Simulation summary

vdW-DF-C09 predicts that substitutional Te on the Br site (Te_Br) in RbKBrI (R3m) (1 of 7 replaced) has a net spin magnetisation per cell of 1 μ_B and a maximum atom-resolved spin moment of 0.799 μ_B.

PBE predicts that a neutral In vacancy (V_In) (site 2 of 3) in YSc2In3N6 (Cm) (24-site supercell) (remark: doubtful: the moment doesn't fit the electron count, so bands are partly filled on this k-mesh) has a net spin magnetisation per cell of 1.627 μ_B and a maximum atom-resolved spin moment of 0.225 μ_B.

AM05 predicts that substitutional Ir on the Pd site (Ir_Pd) in Na2PdC2 (P-3m1) (1 of 6 replaced) (remark: doubtful) has a net spin magnetisation per cell of 0.999 μ_B and a maximum atom-resolved spin moment of 0.523 μ_B.

PBEsol predicts that a neutral Nb vacancy (site 1 of 2) in CaZrNb2O8 (C2) (24-atom cell) has a net spin magnetisation per cell of 5 μ_B and a maximum atom-resolved spin moment of 0.852 μ_B.